{"compound": "amorphous SiO2 film surface with an areal OH density of 4.1/nm²", "system": "bis(ethylcyclopentadienyl)ruthenium adsorbed on a full inhibitor layer of trimethoxy(phenyl)silane (bound by SiPh(OMe)3 + H* → SiC8H11O2* + CH4O; 2.1 per nm²), less one molecule per cell,, at a gas pressure of 10 Pa, in a 1.45 nm² simulation cell", "method": "transition-state theory on optB88-vdW//r²SCAN+rVV10", "remark": "not checked against measurements; one patch of a glass that a learned potential made; the reference layer relaxed to a lower form; the slab has a lower form; with estimated vibrations", "log10(θ) at adsorption-desorption equilibrium for the intact molecule, 250 °C, reactions ignored": -2.9}
{"compound": "rock-salt TiC", "system": "(111)-oriented single crystal, current in the (111) plane at 90° to [10-1], completely diffuse boundary scattering at the surfaces", "method": "r²SCAN + a Boltzmann size-effect model", "remark": "not checked against measurements; its bulk resistivity comes from a calculation that missed its lab check", "thin-film resistivity at 295 K and 5 nm thickness [μΩ cm]": 36.5, "thin-film resistivity at 295 K and 10 nm thickness [μΩ cm]": 24.7, "thin-film resistivity at 295 K and 20 nm thickness [μΩ cm]": 18.1}
{"compound": "Co", "space_group": "P63/mmc", "system": "unsupported Ø 0.87 nm nanowire with [2-1-10] axial orientation, made, 14 atoms per period", "method": "r²SCAN on rescaled PBEsol geometries", "DOS at EF [states/(eV atom)]": 0.828}
{"compound": "bare Ge(100), with buckled dimers (p(2×2))", "system": "PH3 adsorbed, 1.28 nm² cell", "method": "r²SCAN+rVV10", "molecular adsorption energy, E(surface + molecule) − E(surface) − E(molecule) [eV]": -1.04}
{"compound": "Σ53 (720)[001] symmetric tilt grain boundary in fcc Cu", "method": "PBEsol", "remark": "the same calculation in r2SCAN missed its lab check", "σGB (grain boundary energy) [J m-2]": 1.056}
{"compound": "indium gallium zinc oxide InGaZnO4", "space_group": "P2/m", "system": "vacancy-tungsten pair (VIn–WIn), ordered cation sublattice, most stable configuration taken separately for each charge state", "method": "r2SCAN", "remark": "not checked against measurements", "Ω_rel at q = 0 [Å³]": -1.0, "dE_f/dε for biaxial strain in the (001) plane, tension positive, q = 0 [meV/%]": 182, "strain coefficient of the formation energy for uniaxial stress along [100], tension positive, charge state q = 0 [meV/%]": 45}
{"compound": "gaseous tetrakis(isocyanato)silane (Si(NCO)4)", "system": "C atom (bonded to O and N; one of 4 alike), free gas-phase molecule", "method": "r²SCAN on r²SCAN+rVV10 geometries", "C Bader charge (ground state) [e]": 2.02, "Bader charge on C in the core-hole state, including the charge of the hole [e]": 0.58}
{"compound": "gas-phase reaction SiMe3(OEt) → SiHMe3 + MeCHO", "method": "r²SCAN-D4//PBE0-D3(BJ)", "remark": "not checked against measurements", "enthalpy change of the reaction at 298 K [kJ/mol]": 168.1}
{"compound": "gaseous SeO2(OH)2", "system": "name: dihydroxodioxoselenium", "method": "binary-encounter-Bethe (BEB) theory on Hartree-Fock orbitals with an ωB97M-V threshold", "remark": "not checked against measurements", "total cross section for ionization by electron impact at 15 eV [Å²]": 0.234, "total cross section for ionization by electron impact at 20 eV [Å²]": 1.43, "total cross section for ionization by electron impact at 30 eV [Å²]": 4.06, "total cross section for ionization by electron impact at 50 eV [Å²]": 6.86, "total cross section for ionization by electron impact at 70 eV [Å²]": 7.96, "total cross section for ionization by electron impact at 100 eV [Å²]": 8.33}
{"compound": "gaseous Sb(OEt)3", "system": "name: triethoxoantimony", "method": "ωB97X-D3(BJ)", "ZPE correction [eV]": 5.776}
{"compound": "vacuum-separated ZrO2 (-101) slab containing 8 cation layers and constructed from the monoclinic structure (space group P21/c)", "system": "H2O adsorbed on both faces, 3 per 35 Å² on each", "method": "one-shot HSE06 on r²SCAN+rVV10 orbitals and geometries", "remark": "this method missed its lab check; sensitive to the arrangement of H; the k-mesh can miss a band edge", "ionisation potential from the bulk valence band maximum averaged over the two faces [eV]": 7.13}
{"compound": "Nb at the (10-12)[1-210] symmetric tilt grain boundary in hcp Ru", "system": "one solute atom per 0.69 nm²", "method": "r2SCAN", "remark": "this method missed its lab check", "solute binding energy at the most stable site relative to a substitutional site in bulk Ru, negative if bound [eV]": -0.59}
{"compound": "fluorinated wurtzite ZnO(10-10), with 11.9 F per nm²", "system": "ligand transfer F* + SiCl2(CH3)2 → Cl* + SiFCl(CH3)2, which hands Cl to a top Zn atom (originally bonded to 4 F and 1 O), 1.34 nm² cell", "method": "ωB97M-V//r²SCAN+rVV10", "remark": "r2SCAN+rVV10 missed its lab check on barriers; a higher saddle may lie on the way; the surface is metastable, as it has a lower form", "activation energy Ea, referenced to the adsorbed state [eV]": 0.61, "saddle-point energy relative to the separated reactants [eV]": -0.06, "reverse barrier from the adsorbed products [eV]": 1.39, "overall barrier including desorption (largest rise from any state to a later one) [eV]": 0.61}
{"compound": "am-Al2O3 with a surface OH concentration of 7.2 per nm²", "system": "C atom (in C12H33HfN4; bonded to 2 H, N and C; C-N 1.46 Å, C-C 1.53 Å; one of 3 alike) of reacted Hf(NEtMe)4 (turned into C12H33HfN4 (with H from the slab, on O)), adsorbed at a surface density of 0.45 × 10¹⁴ per cm²", "method": "HSE06 ΔSCF on r²SCAN+rVV10 geometries", "remark": "its lab check passed, but had no case like this; one small patch, and a learned potential made the glass; the surface is metastable, as it has a lower form; other products may be lower", "C 1s core-level binding energy (CLBE, from the surface's pre-adsorption vacuum level, aligned to one measured peak) [eV]": 290.83}
{"compound": "NH4⁺-assisted Si–O cleavage by aqueous HF2⁻ in the Si(OSiH3)F2-OSiH3 model of SiO2", "system": "3 additional explicit water molecules, 1 M preassociated etchant, associative pathway", "method": "r²SCAN-D4/SMD//B3LYP-D4", "remark": "this method missed its lab check; the change with temperature is unreliable", "log10 of the Eyring rate constant per bond (s⁻¹) at 80 °C and 1 M preassociated etchant": 8.0}
{"compound": "bare, unpassivated NiSi(010) (space group No. 62, Pnma setting, b shortest)", "system": "Cl atom (bonded to Sn) of intact adsorbed SnCl4, adsorbed at a surface density of 0.89 × 10¹⁴ per cm²", "method": "r²SCAN ΔSCF on r²SCAN+rVV10 geometries", "remark": "not checked against measurements; the thin slab distorts; the surface is metastable, as it has a lower form; partly dissociated, with a bond stretched by over 18%; at best metastable, as a reacted form is lower; a charge-transfer final state, so the main line may lie higher", "Cl 2p3/2 core-level shift (CLS) from Cl bound to Sn in gas-phase SnCl4 after conversion to the vacuum scale by adding the adsorbate-free surface's work function [eV]": -3.14, "screening term in ΔEB(Cl 2p3/2) relative to Sn-bound Cl in SnCl4(g), with the adsorbate-free work function φ added to the Fermi-referenced EB [eV]": -2.24}